According to r²SCAN+SOC, Zr4Lu (I4/m, no. 87) has a ΔH_f of 0.08 eV/atom.
At the optPBE-vdW level, Sr4SSe3 (R-3m) shows a volume of 30.5 Å3/atom.